Computed values

Calculations on AgGaIn$_{2}$Sc$_{4}$ (R$\bar{3}$m, no. 166) with r²SCAN yield a bulk elastic modulus of 79 GPa.

Calculations on La2Fe2S5 (Cmc21) with r²SCAN yield a bulk elastic modulus of 78 GPa.

With r²SCAN, we obtain for AlCaIr$_{2}$Nb (I$\bar{4}$m2, no. 119) a bulk elastic modulus of 145 GPa.

With r²SCAN, we obtain for Hf$_{4}$S (P2/c, no. 13) a bulk elastic modulus of 122 GPa.